{"compound": "the gas-phase dissociative ionization e⁻ + MoCl(NMe2) → Mo(NMe2)⁺ + Cl + 2 e⁻", "method": "B2GP-PLYP-D3(BJ)//ωB97X-D3(BJ)", "remark": "not checked against measurements", "thermodynamic threshold energy at 0 K [eV]": 10.80}
{"compound": "(31-43) twinning boundary in Re (hcp)", "method": "r²SCAN", "smallest distance between two Re atoms [angstrom]": 2.48}